transition-state theory on r2SCAN+rVV10 gives the reaction [C2H3O2]* + HfCl4 → Cl* + [C2H3O2]HfCl3* at a full inhibitor layer of acetic acid (bound by AcOH + OH* → C2H3O2* + H2O; 4.5 per nm²), less one molecule per cell, on hydroxylated ZrO2(-111) in the monoclinic phase, with 4.5 bridging OH/nm² (1.33 nm² cell, gas at 10 Pa) (remark: not checked against measurements; a higher saddle may lie on the way; an unconfirmed saddle; in the adsorbed product the ligand only bridges to the surface; the product can fall back, so it assumes a further step that takes 1 s; with estimated vibrations) a log10 of the net rate per site in s⁻¹ at 150 °C, for this reaction in the absence of competing ones of 3.2, a log10 of the net rate per site in s⁻¹ at 250 °C, for this reaction in the absence of competing ones of 2.6 and a log10 of the net rate per site in s⁻¹ at 350 °C, for this reaction in the absence of competing ones of 2.2.